Calculations on Mo2Zn (P-3m1) with GGA-PBEsol yield a volume of 14.8 Å³/atom.